Simulation summary

1. LuTaO4 (space group I-4m2): PBE direction-averaged hole mass mh (harmonic mean) 2.562 m_e
2. NaLaZr2O6 (space group Amm2, #38): PBE direction-averaged hole mass mh (harmonic mean) 1.459 m_e
3. 15R-silicon carbide, under biaxial strain of -0.5% in the (0001) plane: mBJ direction-averaged hole mass mh (harmonic mean) 0.706 m_e [measured: SiC (6H, P63mc): hole mass 1 m_e (p-type, Hall measurements)]
4. Pb2HfSnO6 (space group P4/mmm, #123), under an applied pressure of 20 GPa: revTPSS direction-averaged hole mass mh (harmonic mean) 0.432 m_e
5. InGaAlP3 (space group Imm2, #44): PBE direction-averaged hole mass mh (harmonic mean) 0.228 m_e
6. Pb3NbPO8 (space group R3m): rev-vdW-DF2 (remark: doubtful) direction-averaged hole mass mh (harmonic mean) 3.072 m_e
7. ordered Ba0.5Sr0.5FCl (space group Imma, #74), uniaxial strain ∥ [010]: +0.5%: r2SCAN+D4 direction-averaged hole mass mh (harmonic mean) 1.556 m_e
8. PbCaHf2O6 (space group P4/mmm, #123), under an applied pressure of 3 GPa: PBEsol direction-averaged hole mass mh (harmonic mean) 0.510 m_e
9. Ti3GeO8 (space group Cmmm), +2.4% biaxial strain in the (010) plane: PBE direction-averaged hole mass mh (harmonic mean) 2.082 m_e, total energy per atom referenced to zero strain 19.59 meV per atom, average in-plane stress (tensile positive) 12.00 GPa
10. SnHf3O8 (space group P3m1), +0.8% biaxial strain in the (0001) plane: LDA direction-averaged hole mass mh (harmonic mean) 1.701 m_e, total energy per atom referenced to zero strain 0.893 meV per atom, average in-plane stress (tensile positive) 0.694 GPa
11. ordered Cs1.5Rb0.5LiInF6 (space group R3m, #160): PBEsol (remark: doubtful) direction-averaged hole mass mh (harmonic mean) 5.238 m_e
12. NbS2Cl2 (space group C2/m, #12): r2SCAN+D3(BJ) (remark: doubtful) direction-averaged hole mass mh (harmonic mean) 2.187 m_e
13. YSc2Al2N5 (space group R3m), at 3 GPa: LDA (remark: doubtful: the gap is so narrow that the bands may be inverted) direction-averaged hole mass mh (harmonic mean) 0.430 m_e
14. Mg4HfN4 (space group P-43m, #215): PBE direction-averaged hole mass mh (harmonic mean) 1.237 m_e, Voigt–Reuss–Hill shear modulus 74.64 GPa, Hill Young's modulus EH 188.1 GPa, C11 236.2 GPa, C12 77.80 GPa
15. MgAl2S2Se2 (space group R-3m, #166), under biaxial strain of -0.8% in the (0001) plane: PBE+D3(BJ) direction-averaged hole mass mh (harmonic mean) 0.941 m_e, total energy per atom referenced to zero strain 1.170 meV per atom, average in-plane stress (tensile positive) -1.030 GPa
16. Si2N2O (space group Cmc21), -0.5% biaxial strain in the (001) plane: revPBE+D3(BJ) (remark: doubtful) direction-averaged hole mass mh (harmonic mean) 1.772 m_e
17. cubic perovskite caesium germanium bromide: LAK direction-averaged hole mass mh (harmonic mean) 0.087 m_e
18. InGa5N6 (space group R3, #146): PBE direction-averaged hole mass mh (harmonic mean) 0.364 m_e
19. ordered Pb2SnS2Te0.5Se0.5 (space group Amm2, #38), under biaxial strain of +0.5% in the (001) plane: PBE direction-averaged hole mass mh (harmonic mean) 0.735 m_e, total energy per atom referenced to zero strain 0.315 meV per atom, average in-plane stress (tensile positive) 0.339 GPa
20. aluminum trichloride (AlCl3) (space group C2/m, #12), under an applied pressure of 2 GPa: LDA direction-averaged hole mass mh (harmonic mean) 1.327 m_e
21. ordered Ge0.1Si0.9 (space group I-4m2, #119): PBEsol direction-averaged hole mass mh (harmonic mean) 0.208 m_e
22. ordered In0.5Ga0.375Al0.125N (space group Pm, #6), [001], [010] shear strain component = +4.5%: AM05 direction-averaged hole mass mh (harmonic mean) 0.236 m_e, total energy per atom referenced to zero strain 4.925 meV per atom, shearing stress 2.608 GPa
23. Hf2SiN4 (space group I-42d, #122): PBE direction-averaged hole mass mh (harmonic mean) 0.965 m_e
24. half-Heusler LiMgP: PBE direction-averaged hole mass mh (harmonic mean) 0.392 m_e
25. GeHf2N4 (space group Pm, #6): PBE (remark: doubtful) direction-averaged hole mass mh (harmonic mean) 2.233 m_e
26. ordered Cd0.25Zn0.75S0.75Se0.25 (space group Cm, #8): PBE direction-averaged hole mass mh (harmonic mean) 0.356 m_e, Voigt–Reuss–Hill shear modulus 25.92 GPa, Hill Young's modulus EH 68.13 GPa, polycrystalline Poisson's ratio ν (Hill average) 0.314, longitudinal sound velocity vl (polycrystalline) 4.619 km/s
27. ordered K1.5Na0.5WO3 (space group P-3, #147): PBE direction-averaged hole mass mh (harmonic mean) 2.808 m_e
28. BaSrZr2O6 (space group Amm2), +4.5% biaxial strain in the (001) plane, other dimensions held: PBE (remark: doubtful) direction-averaged hole mass mh (harmonic mean) 1.526 m_e
29. NaNbSe2 (space group P6_3/mmc, #194), biaxially strained by +2.4% in the (0001) plane, cell otherwise fixed: PBE direction-averaged hole mass mh (harmonic mean) 0.733 m_e
30. Sc3Ga2AlN6 (space group Cm): PBEsol direction-averaged hole mass mh (harmonic mean) 0.521 m_e
31. MgZn2Se3 (space group Imm2): PBEsol direction-averaged hole mass mh (harmonic mean) 0.302 m_e
32. MgGeSi2O6 (space group R3, #146): TPSS direction-averaged hole mass mh (harmonic mean) 1.248 m_e